[Ru(C2H3O2)3(H2O)3] in aqueous solution, octahedral, doublet, ligand bound by 3 carboxyl O; ligand, in any protonation state: acetate
functional: B3LYP-D4/C-PCM with no outer waters
shortest ruthenium–carboxyl oxygen bond length: 2.016 Å
length of the longest ruthenium–carboxyl oxygen bond: 2.039 Å
shortest Ru–O_w bond distance: 2.072 Å
maximum Ru–O distance to coordinated water: 2.097 Å